DFT results

r2SCAN with the coupling to phonons predicts that CuAl5 (P4/mmm, #123) has a γ (r2SCAN, with SOC correction if any) of 6.93 mJ/(mol K²). r2SCAN with the coupling to phonons gives Sc3MgC4 (Immm) a γ (r2SCAN, with SOC correction if any) of 5.86 mJ/(mol K²). Eliashberg theory (on r2SCAN's linear response, with PBEsol's spin-orbit correction) predicts that Hf3AlB8 (P6/mmm, #191) has a γ (r2SCAN, with SOC correction if any) of 4.32 mJ/(mol K²), an anisotropic Eliashberg Tc (r2SCAN, with any spin-orbit correction) of 0.0 K, an electron-phonon coupling constant λ of 0.24, a r2SCAN superconducting transition temperature from isotropic Eliashberg theory including any spin-orbit correction of 0.0 K, a λ⟨ω²⟩ (r2SCAN, with any SOC correction) of 802 meV² and a logarithmically averaged phonon energy ħω_log of 42.2 meV. Eliashberg theory (on r2SCAN's linear response, with PBEsol's spin-orbit correction) predicts that Hf2Ge (I4/mcm, #140) has a γ (r2SCAN, with SOC correction if any) of 4.03 mJ/(mol K²), an anisotropic Eliashberg Tc (r2SCAN, with any spin-orbit correction) of 0.0 K, an electron-phonon coupling constant λ of 0.32, an isotropic Eliashberg Tc of 0.0 K, a λ⟨ω²⟩ (r2SCAN, with any SOC correction) of 80 meV² and a logarithmic moment ω_log of the Eliashberg spectral function at the r2SCAN level, after any spin-orbit correction of 14.3 meV. Eliashberg theory (on r2SCAN's linear response, with PBEsol's spin-orbit correction) gives In4SbTe3 (I4/mmm) a γ (r2SCAN, with SOC correction if any) of 9.25 mJ/(mol K²), an anisotropic Eliashberg Tc (r2SCAN, with any spin-orbit correction) of 0.9 K, an electron-phonon coupling constant λ of 0.52, an isotropic Eliashberg Tc of 0.9 K, a London magnetic penetration depth of the defect-free crystal (r2SCAN plus any SOC correction) of 40 nm and a coherence length ξ of the defect-free superconductor from r2SCAN, with any correction for spin-orbit interaction of 1184 nm. Experiment gives In4SbTe3 (NaCl type, Fm-3m) a superconducting temperature of 1.5 K. r2SCAN with the coupling to phonons predicts that YSc2Pd3 (P4/mmm, #123) has a γ (r2SCAN, with SOC correction if any) of 11.94 mJ/(mol K²). Eliashberg theory (on r2SCAN's linear response, with PBEsol's spin-orbit correction) gives D023 HfAl3 (I4/mmm) a γ (r2SCAN, with SOC correction if any) of 3.01 mJ/(mol K²), an anisotropic Eliashberg Tc (r2SCAN, with any spin-orbit correction) of 0.0 K, an electron-phonon coupling constant λ of 0.23, an isotropic Eliashberg Tc of 0.0 K, a λ⟨ω²⟩ (r2SCAN, with any SOC correction) of 176 meV² and a logarithmic moment ω_log of the Eliashberg spectral function at the r2SCAN level, after any spin-orbit correction of 23.0 meV. Eliashberg theory (on r2SCAN's linear response, with PBEsol's spin-orbit correction) gives LuPtSi (Pnma, #62) a γ (r2SCAN, with SOC correction if any) of 3.53 mJ/(mol K²), an anisotropic Eliashberg Tc (r2SCAN, with any spin-orbit correction) of 0.5 K, an electron-phonon coupling constant λ of 0.43, a r2SCAN superconducting transition temperature from isotropic Eliashberg theory including any spin-orbit correction of 0.5 K, a London magnetic penetration depth of the defect-free crystal (r2SCAN plus any SOC correction) of 61 nm and a coherence length ξ of the defect-free superconductor from r2SCAN, with any correction for spin-orbit interaction of 1155 nm. r2SCAN with the coupling to phonons gives Zr4CuGe (P4/mcc, #124) (spin-orbit: if heavy) a γ (r2SCAN, with SOC correction if any) of 33.30 mJ/(mol K²). r2SCAN with the coupling to phonons gives Sc4AsS3 (R-3m) (spin-orbit: if heavy) a γ (r2SCAN, with SOC correction if any) of 12.50 mJ/(mol K²). r2SCAN with the coupling to phonons gives NaSc2S3 (P-3m1) (spin-orbit: if heavy) a γ (r2SCAN, with SOC correction if any) of 5.34 mJ/(mol K²). Eliashberg theory (on r2SCAN's linear response, with PBEsol's spin-orbit correction) gives Nb3Ir (Pm-3n) a γ (r2SCAN, with SOC correction if any) of 8.72 mJ/(mol K²), an anisotropic Eliashberg Tc (r2SCAN, with any spin-orbit correction) of 2.2 K, an electron-phonon coupling constant λ of 0.53, an isotropic Eliashberg Tc of 2.0 K, a r2SCAN pairing gap variation over the Fermi surface, with spin-orbit correction if any of 44 % and a London magnetic penetration depth of the defect-free crystal (r2SCAN plus any SOC correction) of 65 nm. In experiments on it, the superconducting temperature is 1.9 K (A15).